crystal, symmetry, functional, result
Eu₂In, "Pnma, No. 62", r2SCAN, In-site Vzz 5.97 ×10²¹ V/m²; In-site field-gradient asymmetry parameter 0.70; magnitude of the In quadrupole coupling constant 112 MHz; highest In NQR frequency 17.8 MHz
C₁₀H₁₀F₆O, "P1̄, No. 2", r²SCAN+rVV10, O-site Vzz -17.3 ×10²¹ V/m²; O-site field-gradient asymmetry parameter 0.30; magnitude of the O quadrupole coupling constant 10.7 MHz; highest O NQR frequency 3.16 MHz